We ran r2SCAN's harmonic phonons, and in part a learned potential's expansion of a structure that it relaxed and DFT didn't on CaZn₂P₂ (space group No. 164) and found that its zero-point renormalization of the band gap (r2SCAN phonons) is -52 meV, its band gap renormalization at 300 K relative to the static lattice (r2SCAN phonons) is -80 meV and its slope of E_g(T) near 300 K with phonons from r2SCAN is -0.146 meV/K.